Computed values

r²SCAN gives Mo2TiSi2Ge4 (C2) a volume per atom of 14.7 Å³/atom. PBEsol gives a neutral O vacancy in Cu6InO8Cl (Fm-3m) (32-atom cell, from the pure elements) a defect formation enthalpy ΔHf of 2.27 eV. r²SCAN predicts that RuIrSr4O8 (Cmmm) (remark: doubtful: differences from other cells or methods may come from unequal k-meshes, smearings or other settings) has a maximum spin magnetic moment on a single atom of 1.363 μB. PBE0@PBE predicts that a vacancy-ordered double perovskite SnCs2Br6(111) slab (Fm-3m) (12.5 Å film) has a calculated minimum vertical band gap of 3.467 eV. PBEsol predicts that a neutral Se vacancy (next to 2 Te) in BaTeSe (Imm2) (36-atom cell) (remark: doubtful: it relaxed to a cell whose proportions differ from the given one's by over 8%) has a density of states within about 0.4 eV of the Fermi energy of 0.158 states/eV per atom. HSE06 predicts that a neutral vacancy on the In sublattice (V_In) (next to 4 Te) in In2AgTe3I (P1) (28-atom cell, from the pure elements) (remark: doubtful: it includes the strain energy of another functional's geometry) has a defect formation enthalpy ΔHf of 3.43 eV. r²SCAN gives a VK2Br6(111) slab (Fm-3m) (11.7 Å film) a surface energy per unit area of 0.06 J m⁻². PBEsol predicts that neutral B in an interstitial position (B_i) in anti-CdI2-type CTa2 (27-atom cell, Ta-rich) has a defect formation enthalpy ΔHf of -0.19 eV. LDA predicts that Si substituting for P (Si_P) in a sheet of MgPSe3 (25% Si) (remark: doubtful) has an electron work function of 6.32 eV. HSE06 predicts that a neutral Au-on-Sb antisite in Rb4Au2SbBi (Amm2) (32-atom cell) has a calculated energy gap between occupied and unoccupied states of 0.000 eV. SevenNet-l3i5 (machine-learned potential) gives a Ti2HfScSb2(100) slab (I4mm) (5.9 Å film) a surface energy per unit area of 1.23 J m⁻². PBEsol predicts that the (001) surface of Ta6W5Al (Immm) (20.5 Å film) has a density of states within about 0.2 eV of the Fermi energy of 0.700 states/eV per atom. r²SCAN gives NiPd2CoFe2Mn2 (Fmmm) a net magnetic moment μ of 2.08 μB per atom. PET-OMat-S (machine-learned potential) gives Cu2AgI2Br2 (Cmm2) a volume per atom of 30.5 Å³/atom. HSE06 gives a Ba4SbBr5(010) slab (C2/m) (9.8 Å film) a calculated band gap of 1.91 eV. PBEsol predicts that a MgSr8Ba2(110) slab (C2/m) (6.1 Å film) has an electron work function of 2.49 eV. HSE06+D3 gives MgBi2Te4 (R-3m) a calculated minimum vertical band gap of 1.183 eV and a hole effective mass (harmonic mean over directions) of 0.390 m_0. MACE-MPA-0 (machine-learned potential) gives Cd substituting for Ir (Cd_Ir) (site 1 of 2) in Ir3Fe (P4/mmm) (1 in 24) a substitution energy E_sub of 1.20 eV. HSE06 gives Bi4Pt3NiTi3 (Cm) a calculated band gap of 0.76 eV. PET-OMat-S (machine-learned potential) predicts that KMgAgSe2 (P2/c) has an isotropic shear modulus μ (Hill approximation) of 4.98 GPa, a modulus of elasticity (Hill average) of 13.51 GPa, a maximum phonon frequency at Γ (simulation cell) of 314.0 cm-1, a Poisson's ratio from the Hill-averaged bulk and shear moduli of 0.355, a longitudinal wave speed cL in a polycrystal of 2.430 km/s and an isotropic aggregate VS of 1.151 km/s. MS0 predicts that a RuWTi2(110) slab (P4/mmm) (4.3 Å film) has a density of states within about 0.2 eV of the Fermi energy of 1.180 states/eV per atom. HSE06 gives a neutral S vacancy in Li2Cu2TiS4 (I-42m) (36-atom cell, from the pure elements) (remark: doubtful: it includes the strain energy of another functional's geometry) a defect formation enthalpy ΔHf of 4.04 eV. OFR2 predicts that Al substituting for Ga (Al_Ga) in Ga2Ti3O (P4_132) (1 in 8) has a density of states within about 0.4 eV of the Fermi energy of 0.458 states/eV per atom. r2SCAN+D3(BJ)-ATM gives an IrLaGe(001) slab (P2_13) (12.9 Å film) a surface energy per unit area of 1.49 J m⁻². r²SCAN gives neutral H in an interstitial position (H_i) in AlAg7 (P-1) (24-atom cell) a maximum atomic displacement in the host lattice of 0.147 angstrom. HSE06 gives Bi2In2CuAg (F222) a density of states within about 0.2 eV of the Fermi energy of 0.344 states/eV per atom. r2SCAN+D3(BJ) gives a neutral Zn-on-Mo antisite defect (Zn_Mo) in Al3Zn9Mo2 (P-3m1) (42-atom cell) (remark: doubtful: the average over energy may be far from the value at the Fermi level itself, and can even change the other way) a density of states within about 0.4 eV of the Fermi energy of 0.245 states/eV per atom. r²SCAN gives Mo2CaO6 (C2/m) (remark: doubtful) a calculated band gap of 0.76 eV. PBEsol gives a Cs2PoI6(111) slab (Fm-3m) (13.5 Å film) a calculated band gap of 1.53 eV. r2SCAN+D4 predicts that a 2D sheet of SrH2S2 (P-3m1) (2 layers) has a CBM depth below vacuum of 1.23 eV. PBEsol predicts that a Cu5Pd4(110) slab (I4/mmm) (5.7 Å film) has an electron work function of 4.84 eV. PET-MAD-S 1.6+D3(BJ) (machine-learned potential) predicts that RhSbSe4 (C2/m) has an isotropic shear modulus μ (Hill approximation) of 22.51 GPa, a modulus of elasticity (Hill average) of 57.38 GPa and a Poisson's ratio from the Hill-averaged bulk and shear moduli of 0.275.